α-cristobalite SiO₂(101) with 4.9 single Si-OH groups per nm², etch step (*CH2)2(*O)SiF + HF(g) + NH3(g) → (*CH2)(*O)SiF2 + *CH3 + NH3(g) (HF breaking the Si-C back bond, with NH3 as the proton's relay; CH2 in place of two of the site's O neighbours), 1.63 nm² slab cell | r²SCAN+rVV10 (remark: the saddle covers only a later part of the step) | zero-point energy contribution to the activation energy from the adsorbed state -0.09 eV | difference in zero-point vibrational energy between the transition state and the separated reactants 0.13 eV
AlN(10-10) fully covered by NH₂ on the top Al sites and H on the top N sites, one per site, reaction N-AlMe2* + NH2 → N-AlMe(NH2)* + Me (ligand's substitution by a radical; following N-H* + AlMe3 → N-AlMe2* + CH4; the grafted Al is bonded to one N and one NH2 of the surface), in-plane supercell area 0.93 nm² | r²SCAN+rVV10 | ZPE contribution to the surface reaction barrier E_a, referenced to the adsorbed reactant 0.04 eV | change in the transition-state energy on including ZPE, versus separated reactants 0.12 eV | zero-point energy correction to the adsorption energy before reaction 0.09 eV | ZPE(separated products) − ZPE(separated reactants) 0.03 eV
clean GaAs(110), reaction AsH3(g) → AsH2* + H* (dissociative adsorption; AsH2 goes to the Ga atom and H to the Sb atom) at two bonded surface atoms (bare Ga and bare Sb), 1.35 nm² cell | r²SCAN+rVV10 | ZPE contribution to the surface reaction barrier E_a, referenced to the adsorbed reactant -0.10 eV | change in the transition-state energy on including ZPE, versus separated reactants -0.04 eV | zero-point energy correction to the adsorption energy before reaction 0.06 eV | ΔE_ZPE of the product state, referenced to the separated reactants 0.00 eV
H-saturated Ge(100)-(2×1) dimer surface, one H per dimer atom, reaction Ge-H* + BCl3 → Ge-Cl* + BHCl2 (ligand's swap with surface hydrogen), in-plane supercell area 1.28 nm² | r²SCAN+rVV10 | ZPE contribution to the surface reaction barrier E_a, referenced to the adsorbed reactant 0.03 eV | change in the transition-state energy on including ZPE, versus separated reactants 0.04 eV | zero-point energy correction to the adsorption energy before reaction 0.01 eV | ZPE(separated products) − ZPE(separated reactants) 0.03 eV
otherwise bare InSb(110), reaction CH3* + H* → CH4(g) (recombinative desorption) at two bonded surface atoms (In-CH3 and Sb-H), in-plane supercell area 1.80 nm² | r²SCAN+rVV10 | zero-point vibrational energy correction to the barrier height -0.05 eV | zero-point vibrational energy (ZPVE) correction to the reaction energy for forming the separated products 0.08 eV
Si(110), with one H on each top Si atom, reaction Si-H* + InMe3 → Si-InMe2* + CH4 (ligand exchange on a hydrogen-ended surface), 1.25 nm² cell | r²SCAN+rVV10 | zero-point vibrational energy (ZPVE) correction to the barrier from the adsorbed state -0.03 eV | vibrational zero-point contribution to the saddle-point energy relative to the reactants at infinite separation 0.01 eV | zero-point energy correction to the adsorption energy before reaction 0.04 eV | ZPE contribution to ΔE_rxn (separated products relative to separated reactants) 0.09 eV
Ru(10-10) with a terrace Cl coverage of 1.1 nm⁻², etch step *RuCl3 + *Cl → RuCl4(g) (the Ru is an adatom, and takes Cl from the terrace), 0.92 nm² slab cell | r²SCAN+rVV10 (remark: r2SCAN+rVV10's magnetism here may be an artefact) | ΔE_ZPE for the activation barrier -0.01 eV
otherwise clean GaN(10-10), strained by −1.5% in its plane, reaction H* + H* → H2(g) (recombinative desorption) at two bonded surface atoms (Ga-H and N-H), 1.28 nm² cell | r²SCAN+rVV10 | zero-point vibrational energy correction to the barrier height -0.16 eV | zero-point vibrational energy (ZPVE) correction to the reaction energy for forming the separated products -0.24 eV
α-AlF₃(01-12), five-coordinated site, ligand transfer F* + AlCl(CH3)2 → Cl* + AlF(CH3)2, which hands Cl to a top Al atom (originally bonded to 5 F; already with 2 Cl in place of as many F), 1.92 nm² slab cell | r²SCAN+rVV10 (remark: other bonds change too) | zero-point energy contribution to the activation energy from the adsorbed state -0.01 eV | difference in zero-point vibrational energy between the transition state and the separated reactants 0.05 eV
β-Si₃N₄(0001) with a NH₂ coverage of 6.0 nm⁻² and a NH coverage of 6.0 nm⁻², etch step (*N)SiF3 + HF(g) + H2O(g) → *NH + H2O(g) + SiF4(g) (HF breaking the last Si-N back bond, with H2O as the proton's relay; once the site has reacted with 2 HF; the site also has a dative bond), 1.50 nm² slab cell | r²SCAN+rVV10 (remark: the reference surface relaxed to a lower form) | zero-point energy contribution to the activation energy from the adsorbed state -0.16 eV | difference in zero-point vibrational energy between the transition state and the separated reactants 0.04 eV | ZPVE correction to ΔE_rxn (separated products relative to separated reactants) 0.09 eV
defective monolayer MoS₂ (one top-layer V_S per 16 top S sites), etch step SF4(g) → F (on 3 Mo) + SF3 (near the surface, with no covalent bond to it) (SF4 breaking its S-F bond), A_cell = 1.40 nm² | r²SCAN+rVV10 | zero-point contribution to the activation barrier measured from the adsorbed reactant -0.03 eV | transition-state ZPVE relative to that of the separated reactants -0.02 eV | ZPE correction to the reactant adsorption energy 0.01 eV
clean monoclinic HfO₂(-111), reaction H2 → H* + H* (dissociative adsorption), A_cell = 1.31 nm² | r²SCAN+rVV10 | zero-point vibrational energy (ZPVE) correction to the barrier from the adsorbed state -0.01 eV | vibrational zero-point contribution to the saddle-point energy relative to the reactants at infinite separation 0.10 eV | zero-point energy correction to the adsorption energy before reaction 0.10 eV | zero-point correction to the energy of reaction, from isolated reactants to the product 0.19 eV